First-principles data

With r2SCAN, we obtain for O at an interstitial site in amorphous Ga-Zn oxide (Ga:Zn = 1:5 at. ratio) (site that forms a peroxide in charge state 0, with O–Zn bond lengths of 2.03 and 2.04 Å for one O and 1.90 and 2.16 Å for the other, E_F at the CBM, referenced to ½O2) (remark: a learned potential made the glass; not checked against measurements, and a related check on crystals missed; a single hole may be bound too weakly; one site in one model) a formation energy in charge state -1 of -0.52 eV.

Calculations on missing O atom near the interface of amorphous SiO2 with amorphous InGaZnO4 (site with 1 Ga and 2 In neighbors in amorphous InGaZnO4, 4.2 Å away from interface 1, electron chemical potential at the a-InGaZnO4 VBM, with respect to O2 molecules) with r2SCAN (remark: one site in one model; not converged with the cell's size; not checked against measurements) yield a defect formation energy in charge state 0 of 3.69 eV.

Calculations on SiH adsorbed on Mo(110) precovered with 14.3 Si per nm² (1.12 nm² cell) with rev-vdW-DF2 (remark: this method missed its lab check on clean surfaces; the surface itself rearranges) yield a ΔE_f [SiH4(g)/H2(g) reference] of -0.35 eV and a coverage-induced change in adsorption energy from the clean surface (positive if weaker) of 1.15 eV.

With r²SCAN+rVV10//rev-vdW-DF2, we obtain for CCCC on Si-terminated RhSi(011) (MnP prototype, axes b < a < c) (remark: the same calculation in rev-vdW-DF2 missed its lab check) a ΔE_f [CH4(g)/H2(g) reference] of 8.93 eV.

With HSE06 (relaxed in HSE06), we obtain for the F dopant at the O site of amorphous In-Zn-O with cation ratio In:Zn = 1:5 (Fermi level at the conduction band edge, reference states ½F2 and ½O2, oxygen site with original nearest neighbors Zn (1.94 Å) and In (2.09, 2.25 Å)) (remark: a learned potential made the glass; not checked against measurements; one site in one model; may include the glass's own relaxation; includes a lasting rearrangement of the glass) a formation energy in charge state -1 of 0.83 eV.

With rev-vdW-DF2, we obtain for SiH3 adsorbed on the Si/Ti-terminated Ti5Si3(0001) surface (remark: this method missed its lab check; the program warned about an electronic state) a ΔE_f [SiH4(g)/H2(g) reference] of -2.10 eV.

With DD-PBE0, we obtain for interstitial O2 in a-InGaZnO with In:Ga:Zn = 1:3:6 (adjacent to a void, where the charge 0 state is a triplet O2 molecule with no metal bound to either O, Fermi energy at the conduction band edge, relative to gaseous O2) (remark: a learned potential made the glass; not checked against measurements, and a related check on crystals missed; without dispersion; one site in one model) a formation energy in charge state 0 of 0.37 eV, a formation energy in charge state -1 of -0.38 eV and a formation energy in charge state -2 of -1.53 eV.

Calculations on CH2C(C)CCCH adsorbed on Ru(10-15) with RPBE//rev-vdW-DF2 (remark: the same calculation in rev-vdW-DF2 missed its lab check) yield a ΔE_f [CH4(g)/H2(g) reference] of 7.98 eV.